With DFT (PBEsol), we obtain for the VW(100) surface [Cmmm] (4.6 Å film) a surface energy of 3.8 J/m².